Computed values

compound & symmetry & system & theory & result \\
\hline
MnSb2S4 & Pnma & 121Sb Mössbauer spectrum & r2SCAN & mean IS (vs. InSb) -5.45 mm/s \\
SrRh₂Sb & No. 166 & - & r2SCAN & rhodium 4d occupation number per atom 8.7; EF-referenced center of mass of the occupied Rh 4d partial DOS -2.16 eV; antimony 5s occupation number per atom 1.6; EF-referenced center of mass of the occupied Sb 5s partial DOS -10.41 eV; antimony 5p occupation number per atom 3.6; EF-referenced center of mass of the occupied Sb 5p partial DOS -3.86 eV \\
CsCd2MnI8 & P-1 & - & r2SCAN+U+rVV10 & net magnetization 0.095 T \\
Ti₂Ni₃Zn & No. 164 & - & r2SCAN & magnetic moment 0.0 μB/atom \\